With DFT (PBE), we obtain for moissanite-6H (CSi) a mass density of 3.156 g/cc, an average nearest-neighbour interatomic distance of 1.898 angstrom, a cell parameter a of 3.100 angstrom, a unit cell dimension c of 15.21 angstrom and a shortest interatomic distance involving Si of 1.897 angstrom. In the lab, it shows a density of 3.21 g/cm³ (6H) and a = 3.08 Å (wurtzite, 6-layer polytype, listed c/a implies six-layer (6H) cell). With DFT (PBEsol), we obtain for BiFeO3 (R3c) (remark: not the ground state) a mass density of 9.022 g/cc, an average nearest-neighbour interatomic distance of 2.030 angstrom, a cell parameter a of 5.459 angstrom, a unit cell dimension c of 13.38 angstrom and an average nearest-neighbor distance at the 6-coordinate Fe site of 1.964 angstrom. Experiment gives it a density of 8.38 g/cm³ (bulk) and a = 5.563, c = 13.829 Å (rhombohedral, ceramic, X-ray diffraction). With DFT (PBE), we obtain for γ-N4Si3 (Fd-3m) (P = 1.5 GPa) a mass density of 3.962 g/cc, an average nearest-neighbour interatomic distance of 1.814 angstrom and a shortest interatomic distance involving Si of 1.784 angstrom. In experiments on N4Si3 (γ, Fd-3m) at ambient pressure, the density is 3.93 g/cm³ (structural data). With DFT (PBEsol), we obtain for Bi2KLiO6 (R32) a mass density of 6.822 g/cc, an average nearest-neighbour interatomic distance of 2.157 angstrom, a cell parameter a of 5.753 angstrom, a unit cell dimension c of 14.27 angstrom and an average nearest-neighbor distance at the 6-coordinate Bi site of 2.124 angstrom. Calculations on Tl2Na2PBr (P4mm) with DFT (PBE) yield a mass density of 5.172 g/cc, an average nearest-neighbour interatomic distance of 2.913 angstrom, a cell parameter a of 4.942 angstrom, a unit cell dimension c of 7.435 angstrom and an average distance from the Tl site to its first coordination shell of 3.763 angstrom. Calculations on CoRu3 (Immm) with DFT (PBEsol) yield a mass density of 11.72 g/cc, an average nearest-neighbour interatomic distance of 2.430 angstrom, a cell parameter a of 2.699 angstrom, a cell parameter along the b axis of 4.267 angstrom, a unit cell dimension c of 8.913 angstrom and an average nearest-neighbor distance at the 14-coordinate Co site of 2.725 angstrom. With PBE+D3(BJ), we obtain for α-Cl2Mg a mass density of 2.383 g/cc, an average nearest-neighbour interatomic distance of 2.501 angstrom, a cell parameter a of 3.617 angstrom, a unit cell dimension c of 17.57 angstrom and a shortest interatomic distance involving Mg of 2.501 angstrom. When it is measured, the density is 2.32 g/cm³ (rhombohedral) and a = 3.632, c = 17.795 Å. Calculations on BaS3Zr (P3m1) with DFT (PBEsol) yield a mass density of 4.356 g/cc, an average nearest-neighbour interatomic distance of 2.659 angstrom, a cell parameter a of 4.471 angstrom, a unit cell dimension c of 7.151 angstrom and an average nearest-neighbor distance at the 7-coordinate Zr site of 2.699 angstrom.